1. barium lanthanum arsenide (Ba3LaAs2) (C2/m), Ag_As, on 1 of 10 sublattice sites: DFT (PBEsol) unit cell dimension a 6.842 Å, cell parameter along the b axis 17.39 Å, lattice constant c 4.681 Å, mean dopant-site bond length (CN = 9) 3.488 Å, atomic volume change ΔΩ/Ω0 1.220 %
2. GeCrTe3, Al_Cr in a sheet, on 1 of 6 sublattice sites: DFT (PBEsol) (remark: doubtful) valence band maximum below the vacuum level 4.99 eV
3. beta-Ge3N4 (0001), thickness t = 4.7 Å: r2SCAN meta-GGA calculated bandgap energy 0.62 eV
4. α-GeSe: DFT-LDA heat of formation -0.23 eV atom⁻¹ [experimental value: formation enthalpy = -50.3 kJ/mol (298.15 K, fluorine combustion calorimetry)]
5. Pd-Zn compound Pd2Zn (Pnma), neutral V_Pd (site 1 of 2), 24-atom host supercell: DFT (PBE) average outward displacement of the defect's nearest neighbors -0.044 Å, maximum host-atom displacement 0.185 Å
6. Cd2SSe (P-4m2): PBE0@PBE calculated maximum gap around the Fermi energy 2.280 eV, calculated gap between the highest occupied and lowest unoccupied levels 2.280 eV
7. silver zinc indium selenide (AgZn2InSe4) (P1), neutral V_In, vs. pure elements, 32 atoms/cell: r2SCAN meta-GGA (remark: doubtful: it includes the strain energy of another functional's geometry) E_form 3.72 eV
8. B2AlAsSb2 (P3m1), (11-20) surface, 3.8 Å film: DFT (PBE) CBM depth below vacuum 4.04 eV
9. wurtzite BP (11-20) (P6_3mc), thickness t = 7.9 Å: PBE+D3(BJ) (remark: doubtful: it includes the strain energy of another functional's geometry) surface energy per unit area 2.13 J m-2
10. Co-Ni compound CoNi3 (I4/mmm), (100) surface, thickness t = 6.9 Å: DFT (PBEsol) magnetic moment per atom 0.94 μB per atom
11. Ta3Ge4Si2 (C222), (001) surface, 6.7 Å film: DFT (PBEsol) surface energy per unit area 2.04 J m-2
12. HfZr3NbC3N2 (Imm2): PET-MAD-S 1.6 (machine-learned potential) K0 234 GPa